Simulation summary

rev-vdW-DF2 predicts that cyclo[C(CH2CH3)CH2CH2CH2CH2] adsorbed on Al-terminated NiAl(100) has a shortest C–Al bond length between adsorbate and surface of 2.07 Å and a longest C-C bond length in the adsorbate of 1.56 Å.
rev-vdW-DF2 predicts that CH₂C(C)CH₂ on the Al/Cu-terminated η2-CuAl(001) surface, with a the longest and b the shortest cell axis has a shortest C–Al bond length between adsorbate and surface of 1.92 Å, a shortest C–Cu bond length between adsorbate and surface of 1.96 Å, a longest C-C bond length in the adsorbate of 1.48 Å and a d(C–H) in the adsorbate of 1.10 Å.